First-principles data

r2SCAN+rVV10 run on Sn2Se3S in Pm finished: effective mass of electrons = 0.44 m_e
r²SCAN run on La5MgCo2 in Immm, orthorhombic finished: interband imaginary permittivity ε″ at 0.5 eV = 92, interband imaginary permittivity ε″ at 0.75 eV = 63, interband imaginary permittivity ε″ at 1 eV = 36, interband imaginary permittivity ε″ at 1.25 eV = 27, interband imaginary permittivity ε″ at 1.5 eV = 25, interband imaginary permittivity ε″ at 2 eV = 18
r²SCAN run on Sc6Pd5Bi in Immm, orthorhombic finished: hyperbolic spectral bandwidth Δ(ħω) = 0.00 eV, avg. Im ε_inter for λ from 800 to 2500 nm = 25
r²SCAN run on quartz-type germanium dioxide finished: in-plane electron effective mass m*ab = 0.44 m_e, electron m* (∥ c) = 0.40 m_e